{"formula": "bare Cu(111)", "case": "ordered monolayer of the carboxylic acid C5H10O2 (R-COOH → RCOO* + ½ H2, R = butyl), 3.64 molecules per nm², 1 per cell", "xc": "rev-vdW-DF2", "remark": "not checked against measurements", "ΔE_rxn per molecule (vs uncoated surface + gas, negative if favourable) [eV]": -0.88, "ΔE_rxn per unit area (vs uncoated surface + gas, negative if exothermic) [eV/nm²]": -3.2, "surface work function prior to functionalisation [eV]": 5.07}